CHCHC* + O* → CCHC* + OH* on Ru(0001); rev-vdW-DF2; breaking C-H bond distance at the TS: 1.53 angstrom; H-O bond length in the transition state (forming bond): 1.27 angstrom; magnitude of the imaginary frequency at the transition state in the rigid-slab approximation: 1680 cm^-1; q_Bader(ads) at the TS: -1.56 e; ZPE difference between transition state and initial state: -0.17 eV